DFT results

Calculations on ordered Ta₀.₂₅Nb₀.₇₅C (space group No. 65) with rSCAN yield a calculated band-gap energy of 0.00 eV.
With PBE, we obtain for mercury sulfide (space group No. 154) a ρ of 6.888 g/cm^3, a mean nearest-neighbour distance of 2.382 angstrom, a lattice constant c of 9.765 angstrom and a S-site bond length averaged over the 2 nearest neighbours of 2.382 angstrom. When it is measured, the density is 8.09 g/cm³ (vermilion) and a = 4.15, c = 9.51 Å (cinnabar).